Sr₃SiO₅(110) covered by LiPd(101̄1) was studied in r2SCAN+rVV10 (remark: this method failed a lab check: work of separation), where its work of interfacial separation equals 1.37 J m⁻². Fm-3m YSb(100) on F-43m LiZnN(100) was studied in r2SCAN+rVV10 (remark: this method failed a lab check: work of separation), where its work of interfacial separation equals 1.05 J m⁻². Within r2SCAN+rVV10, 6H SiC(0001)B on P63/mmc MoTe2(0001) is found to have a work of interfacial separation of 0.70 J m⁻², a shortest nearest-neighbour distance across the interface of 2.64 Å and an interface dipole of 0.62 eV. Within r2SCAN+rVV10, CoSn₂(100) covered by Ag₃Sn(100) is found to have a work of interfacial separation of 1.54 J m⁻², a shortest nearest-neighbour distance across the interface of 2.76 Å and a contact potential difference Φ(film) − Φ(substrate) of 0.05 eV. Within r2SCAN+rVV10, FeS₂(100) covered by ZnGa₂Se₄(100) is found to have a work of interfacial separation of 0.56 J m⁻², a shortest nearest-neighbour distance across the interface of 2.39 Å and an interface dipole of 0.26 eV. SrSb₂O₆(101̄2) covered by GeAsSe(001) was studied in r2SCAN+rVV10, where its work of interfacial separation equals 0.39 J m⁻², its shortest nearest-neighbour distance across the interface equals 2.80 Å and its interface dipole equals -0.95 eV. Within r2SCAN+rVV10, Fm-3m Rh2P(110) on F-43m YNiSb(110) (remark: this method failed a lab check: work of separation) is found to have a work of interfacial separation of 2.44 J m⁻². GeS(100) covered by ScPt₃(100) was studied in r2SCAN+rVV10 (remark: this method failed a lab check: work of separation), where its work of interfacial separation equals 1.74 J m⁻². Within r2SCAN+rVV10, BaO(110) with a CoAl(110) overlayer (remark: this method failed a lab check: a work of adhesion's change between two substrates) is found to have a work of separation (WoS) of 1.21 J m⁻², a Wad (capped at 2γ_metal) of 1.21 J m⁻² and a contact angle of 123 °. fcc Co(111) covered by TiGe₂(010) was studied in r2SCAN+rVV10, where its work of interfacial separation equals 3.05 J m⁻², its shortest nearest-neighbour distance across the interface equals 2.37 Å and its contact potential difference Φ(film) − Φ(substrate) equals -0.51 eV. Sr₂Ge(100) covered by AlN(101̄0) was studied in r2SCAN+rVV10, where its work of interfacial separation equals 1.40 J m⁻², its shortest nearest-neighbour distance across the interface equals 2.55 Å and its interface dipole equals 1.21 eV. Nb₂O₅(100) covered by Hf₂S(0001) was studied in r2SCAN+rVV10 (remark: this method failed a lab check: work of separation), where its work of interfacial separation equals 4.90 J m⁻². RbTmO₂(0001) covered by cubic CdS(110) was studied in r2SCAN+rVV10, where its work of interfacial separation equals 0.29 J m⁻², its shortest nearest-neighbour distance across the interface equals 3.44 Å and its interface dipole equals 2.89 eV. Within r2SCAN+rVV10, t-ZrO₂(001) covered by orthorhombic perovskite BaTiO₃(100) is found to have a work of interfacial separation of 1.55 J m⁻², a shortest nearest-neighbour distance across the interface of 1.92 Å and an interface dipole of -0.48 eV. AgInSe₂(103) covered by Ti₅Al₂C₃(0001) was studied in r2SCAN+rVV10 (remark: this method failed a lab check: work of separation), where its work of interfacial separation equals 3.18 J m⁻². Within r2SCAN+rVV10, Al-terminated AlB₂(101̄4) with a Pb(111) overlayer is found to have a work of separation (WoS) of 1.13 J m⁻², a Wad (capped at 2γ_metal) of 0.93 J m⁻², a contact angle of 0 ° and a film–substrate separation of 2.04 Å.